First-principles data

ordered AlP0.25As0.75 (Pmm2) by AM05 → electron band mass 0.30 m₀
MoHfS3Te (P3m1) by DFT-LDA → ΔH_f -0.98 eV atom⁻¹